Q: What does HSE06 give for Ir on In's site in InAl7N8 (Cm) (an ordered alloy)?
A: The distance from the Ir atom to its nearest neighbour, N (charge +2) is 1.90 Å, the displacement of the Ir atom from the lattice site (charge +2) is 0.12 Å, the distance from the Ir atom to its nearest neighbour, N (charge +1) is 1.95 Å, the displacement of the Ir atom from the lattice site (charge +1) is 0.17 Å, the distance from the Ir atom to its nearest neighbour, N (charge 0) is 2.00 Å and the displacement of the Ir atom from the lattice site (charge 0) is 0.10 Å.